ZnSi7As2 (space group I-4m2) was studied in HSE06 hybrid DFT, where its calculated E_gap equals 0.73 eV.

TlBi₃ (space group Im3̄m) was studied in r2SCAN+rVV10, where its average volume per atom equals 32.8 Å³ per atom.